Simulation summary

compound  system  functional  remark  result
Rh(211) with adsorbed CH4  -  rev-vdW-DF2  this method missed its lab check  adsorption energy (negative values indicate binding) -0.24 eV
pristine NiSi(010) in the Pnma setting with b as the smallest lattice parameter  surface Si atom (bonded to H, 4 Ni and Si; 0.2 Å above the adsorbate-free surface's top heavy atom) beside adsorbed atomic H, 0.89 nm⁻² coverage  RPBE ΔSCF on r2SCAN+rVV10 geometries  its lab check passed, but had no case like this; the thin slab distorts; the surface is metastable, as it has a lower form  Fermi-referenced Si 2p3/2 XPS binding energy calibrated to a single measured peak 99.25 eV; binding energy offset of the silicon 2p3/2 photoemission peak from the substrate's own peak -0.43 eV
the gas-phase dissociative electron attachment e⁻ + Si(OH)2(OMe) → Si(OH)2 + OCH3⁻  -  PBE0-D3(BJ)//ωB97X-D3(BJ)  not checked against measurements  0 K thermochemical limit for the reaction 1.43 eV
Ru monomer at an A step (square microfacet) on Cu(111)  -  transition-state theory on r2SCAN+rVV10  this method missed its lab check on barriers; the adatom is metastable, as it's lower once it enters or rearranges the surface  Γ_hop per path for step descent at 25 °C 0.0059 s⁻¹; Γ_hop per path for step descent at 100 °C 5.1 s⁻¹; Γ_hop per path for step descent at 250 °C 11000 s⁻¹; Γ_hop per path for step descent at 400 °C 790000 s⁻¹
gaseous PCl(NCO)  name: chloro(isocyanato)phosphorus  ωB97M-V//ωB97X-D3(BJ)  not checked against measurements  IP_ad 8.08 eV
the reaction BHF2* → BF2* + H* on Mo(110)  -  rev-vdW-DF2  -  B–H distance in the transition state, breaking bond 1.79 Å; TS imaginary mode frequency with a frozen slab (absolute value) 377 cm^-1; net charge on the adsorbate at the saddle point (Bader partitioning) -0.81 e; ZPE correction to the forward barrier -0.10 eV
amorphous Ga-Zn oxide (Ga:Zn = 1:5)  Ga atom (bonded to 4 O; 3.03 Å from the defect) at an O vacancy holding one H (charge +1; as H on metal; the missing O was bonded to 2 Ga and 1 Zn; nearest metals Ga at 1.7 Å, Zn at 1.8 Å, Ga at 3.0 Å, Zn at 3.5 Å and Zn at 3.5 Å)  LAK on r2SCAN geometries  such values missed their lab check; a learned potential made the glass; includes a lasting rearrangement of the glass; the sign means little, as η is near 1  ⁷¹Ga quadrupole coupling C_Q (eQV_zz/h) -12.3 MHz
4H-SiC  C_i, 4H polytype, charge 0, spin 1, about Cs symmetry, nucleus: Si with 4 C at 1.78 to 1.88 Å, 1.78 Å from the atom with the most spin, mean of 2 alike  DD-PBE0 on HSE06 geometries  -  net unpaired spin inside the atomic Voronoi polyhedron 0.050 electrons